{"formula": "the gas-phase reaction Si3H8 → SiH3SiHSiH3 + H", "xc": "a collision-limit estimate on PBE0-D3(BJ) with Lindemann falloff", "remark": "not checked against measurements", "log10 of an upper bound on the rate constant in s⁻¹ (300 °C, in 100 Pa of N2)": -14.2}
{"formula": "gas-phase reaction CHCCHCCHCHO → CHCCCCHCHO + H", "xc": "a collision-limit estimate on ωB97M-V//PBE0-D3(BJ) with Lindemann falloff", "remark": "not checked against measurements", "log10 of an upper bound on the rate constant in s⁻¹ (300 °C, in 100 Pa of N2)": -14.6}
{"formula": "gas-phase reaction N2H4 → NH2NH + H", "xc": "a collision-limit estimate on PBE0-D3(BJ) with Lindemann falloff", "remark": "not checked against measurements", "log10 of an upper bound on the rate constant in s⁻¹ (300 °C, in 100 Pa of N2)": -15.5}
{"formula": "the gas-phase reaction MoCp2Cl2 → MoCpCl2 + Cp", "xc": "a collision-limit estimate on PBE0-D3(BJ) with Lindemann falloff", "remark": "not checked against measurements; the products need a change of spin", "log10 of an upper bound on the rate constant in s⁻¹ (300 °C, in 100 Pa of N2)": 0.2}
{"formula": "gas-phase reaction Cu(Me-amd) → Cu + Me-amd", "case": "Me-amd: N,N'-dimethylacetamidinate", "xc": "a collision-limit estimate on PBE0-D3(BJ) with Lindemann falloff", "remark": "not checked against measurements", "log10 of an upper bound on the rate constant in s⁻¹ (300 °C, in 100 Pa of N2)": -5.2}
{"formula": "gas-phase reaction BH2Br → BHBr + H", "xc": "a collision-limit estimate on CCSD(T)//PBE0-D3(BJ) with Lindemann falloff", "remark": "not checked against measurements", "log10 of an upper bound on the rate constant in s⁻¹ (300 °C, in 100 Pa of N2)": -27.5}
{"formula": "gas-phase reaction Al(N(CH3)2)2(iPr-amd) → Al(N(CH3)2)2 + iPr-amd", "case": "iPr-amd: N,N'-diisopropylacetamidinate", "xc": "a collision-limit estimate on PBE0-D3(BJ) with Lindemann falloff", "remark": "not checked against measurements", "log10 of an upper bound on the rate constant in s⁻¹ (300 °C, in 100 Pa of N2)": -23.0}
{"formula": "gas-phase reaction O2 → 2 O", "xc": "a collision-limit estimate on ωB97M-V//PBE0-D3(BJ) with Lindemann falloff", "remark": "not checked against measurements; unsure, as CCSD(T) disagrees", "log10 of an upper bound on the rate constant in s⁻¹ (300 °C, in 100 Pa of N2)": -38.7}
{"formula": "gas-phase reaction SiI(CH3)3 → Si(CH3)3 + I", "xc": "a collision-limit estimate on r2SCAN-D4//PBE0-D3(BJ) with Lindemann falloff", "remark": "not checked against measurements", "log10 of an upper bound on the rate constant in s⁻¹ (300 °C, in 100 Pa of N2)": -12.9}
{"formula": "the gas-phase reaction SiH3N(C(CH3)(NCH3))(CH3) → HMe-amd + SiH2", "case": "HMe-amd: N,N'-dimethylacetamidine", "xc": "transition-state theory on CCSD(T)//PBE0-D3(BJ) with Lindemann falloff", "remark": "the same calculation in ωB97M-V missed its lab check on main-group rates; the saddle lies below the separated products", "log10 of an upper bound on the rate constant in s⁻¹ (300 °C, in 100 Pa of N2)": -6.5}
{"formula": "gas-phase reaction CH2CCHC(CH2)OH → CH2C(OH)CHCCH + H", "xc": "a collision-limit estimate on ωB97M-V//PBE0-D3(BJ) with Lindemann falloff", "remark": "not checked against measurements", "log10 of an upper bound on the rate constant in s⁻¹ (300 °C, in 100 Pa of N2)": -15.1}
{"formula": "gas-phase reaction BHBr2 → BBr2 + H", "xc": "a collision-limit estimate on ωB97M(2)//PBE0-D3(BJ) with Lindemann falloff", "remark": "not checked against measurements", "log10 of an upper bound on the rate constant in s⁻¹ (300 °C, in 100 Pa of N2)": -26.8}